PET-OMat-S (machine-learned potential) gives a neutral lanthanum vacancy defect in intermetallic La4PdNi (P4/mcc, tetragonal) (24-atom simulation cell, with respect to the elemental phases) a formation energy of 1.25 eV.
BEEF-vdW gives arsenic on a lattice site in body-centered cubic Au (1 out of 32) a density of states within about 0.4 eV of the Fermi level of 0.297 states/eV per atom.
r2SCAN gives the (010) surface plane of LuSeO3F (P21/m, monoclinic) (film thickness 13.8 Å) (remark: doubtful: the cells may differ in a second way, such as a distortion that only some of them made, so their differences needn't come from the stated change) a surface energy of 0.50 J/m2.
LDA predicts that As substituting for Se (site 2 of 2) in Mg2SeTe (Cm) (1 in 12) (remark: doubtful: it includes the strain energy of another functional's geometry) has a substitution energy of 2.89 eV.
SevenNet-l3i5 (machine-learned potential) gives a neutral silicon self-interstitial in Sc2FeSiSn (C2/m, monoclinic) (30-atom simulation cell, with respect to the elemental phases) a formation energy of 0.78 eV.
LDA predicts that a freestanding sheet of Sb4S2SeTe3 (Cm, monoclinic) (2 monolayers) (remark: doubtful) has an electron affinity of 5.94 eV.
r2SCAN gives the (110) surface plane of ruthenium boride Ru3B (Cmcm, orthorhombic) (film thickness 13.3 Å) a mean distance to the nearest neighbour of 2.116 Å, a distance between the film's outermost nuclei of 12.35 Å and a shortest distance between two atoms of 2.022 Å.
r²SCAN+rVV10 gives the neutral lithium interstitial in potassium cadmium chloride K4CdCl6 (R-3c, rhombohedral) (44 atoms per supercell) (remark: doubtful: the moment doesn't fit the electron count, so bands are partly filled on this k-mesh) a net spin moment of the cell of 0.750 μB and a largest spin moment on one atom of 0.140 μB.
PBEsol predicts that Ga3BNAs3 (Cm, monoclinic) has a volume of 17.4 Å³/atom.
r²SCAN+rVV10 predicts that a substitutional lead impurity at the tin site in Cu2CdSnS2Se2 (C2, monoclinic) (1 out of 4) has a substitution energy of 0.73 eV.
mTASK gives the (110) surface plane of cubic ZnO2 (film thickness 5.2 Å) an ionization potential of 4.91 eV.
PBEsol gives the magnesium mercury selenide MgHgSe2 (C2/c, monoclinic) a volume of 24.4 Å³/atom.
LDA predicts that a neutral cadmium vacancy defect (site 1 of 4) in Cd4SeTe3 (Pc, monoclinic) (32 atoms per supercell) (remark: doubtful) has a net spin moment of the cell of 0.003 μB.
PBEsol+SOC gives HfMoO4 (Cmmm) a density of states within about 0.4 eV of the Fermi level of 0.371 states/eV per atom, a largest spin moment on one atom of 1.695 μB and a largest orbital moment on one atom, in size of 0.098 μB.
HSE06 predicts that the (100) surface plane of intermetallic Y2ScAu (Imm2, orthorhombic) (film thickness 7.1 Å) has a work function of 3.16 eV.
r2SCAN gives Al substituting for Pt in Sr6RhPt (P-31c) (1 in 4) a density of states within about 0.4 eV of the Fermi level of 0.668 states/eV per atom.
SCAN gives V6TeSe (Pm-3, cubic) a density of states within about 0.4 eV of the Fermi level of 0.608 states/eV per atom.
HSEsol predicts that the yttrium indium oxide Y3InO (P63/mmc, hexagonal) has a density of states within about 0.4 eV of the Fermi level of 0.734 states/eV per atom, a shear modulus (Hill average) of 52.53 GPa, a Young's modulus (Hill average) of 128.9 GPa, an elastic constant C11 of 152.6 GPa, an elastic constant C12 of 45.55 GPa and an elastic constant C13 of 38.09 GPa.
r2SCAN predicts that intermetallic Sc5Pd4Zn (P4/mmm, tetragonal) has a lattice constant a of 3.293 Å and a lattice constant c of 16.58 Å.
SOGGA gives a substitutional calcium impurity at the barium site (site 2 of 2) in 9R-BaRuO3 (R-3m, rhombohedral) (1 out of 6) a density of states within about 0.4 eV of the Fermi level of 0.596 states/eV per atom.
LDA predicts that Ag26Ge (Fm-3m) has a density of states within about 0.4 eV of the Fermi level of 0.281 states/eV per atom.
optB86b-vdW gives the (101) surface plane of α-cristobalite GeO2 (film thickness 8.2 Å) an ionization potential of 8.66 eV.
r²SCAN+rVV10 gives the indium gallium aluminum phosphide InGaAl2P4 (Amm2, orthorhombic) a theoretical widest gap near the Fermi level of 1.687 eV and a theoretical gap between filled and empty levels of 1.687 eV.
HSE06 gives BaCoSeSO8 (Cm, monoclinic) (remark: doubtful: it includes the strain energy of another functional's geometry) an energy of mixing from BaCoS2O8 and BaCoSe2O8 in the C2/m structure of 5.208 meV/atom.